DFT results

[r²SCAN] KVO₂(SO₄)·H₂O (P2₁2₁2₁): r2SCAN gap without SOC = 1.94 eV
[r²SCAN] BaB₄Se₇ (Pmn2₁): r2SCAN gap without SOC = 2.57 eV